First-principles data

LDA predicts that Ti3Si (Pm-3n) (remark: doubtful: it includes the strain energy of another functional's geometry) has an E$_{form}$ of -0.50 eV per atom. r2SCAN+D3(BJ) gives Mo$_2$S$_3$Se$_3$V (Cm, No. 8) an E$_{form}$ of -0.90 eV per atom. PET-MAD-S 1.6 (machine-learned potential) gives Au$_5$Ga$_2$PbSn (Cm, No. 8) an E$_{form}$ of -0.12 eV per atom. SG4 gives F$_6$GaInSn (P3, No. 143) (remark: doubtful: it includes the strain energy of another functional's geometry) an E$_{form}$ of -2.19 eV per atom. PET-OMat-S (machine-learned potential) gives Co$_2$P$_2$Ti (P$\bar{3}$m1, No. 164) an E$_{form}$ of -0.84 eV per atom. PET-OMat-S (machine-learned potential) predicts that Mo$_8$TaTi$_3$ (Immm, No. 71) has an E$_{form}$ of -0.16 eV per atom. rMS-RPBEl predicts that Hf2Ti4BiSb (P-1) (remark: doubtful: it includes the strain energy of another functional's geometry) has an E$_{form}$ of -0.30 eV per atom. SCAN gives AuSnSb (R3) (remark: doubtful: it includes the strain energy of another functional's geometry) an E$_{form}$ of -0.10 eV per atom. MS-B86bl predicts that NbNiSi (P4/nmm, No. 129) (remark: doubtful: it includes the strain energy of another functional's geometry) has an E$_{form}$ of -0.69 eV per atom. LAK predicts that KAg3ZrSe3S (R3m) has an E$_{form}$ of -0.92 eV per atom. r²SCAN gives Ca5MgTeS5 (Cm) an E$_{form}$ of -2.17 eV per atom. HSE predicts that TaV2Si6 (C222) (remark: doubtful: it includes the strain energy of another functional's geometry) has an E$_{form}$ of -0.51 eV per atom. GGA-PBEsol gives Al$_3$Ga$_3$Sr$_4$ (Amm2, No. 38) an E$_{form}$ of -0.33 eV per atom. MACE-MPA-0 (machine-learned potential) predicts that CdCs$_2$GeS$_4$ (I$\bar{4}$, No. 82) has an E$_{form}$ of -0.84 eV per atom. r²SCAN gives Pb6STe2Se3 (C2/m) an E$_{form}$ of -0.61 eV per atom. SevenNet-l3i5+D3(BJ) (machine-learned potential) predicts that BiO$_6$ScSr$_2$ (R$\bar{3}$, No. 148) has an E$_{form}$ of -2.54 eV per atom.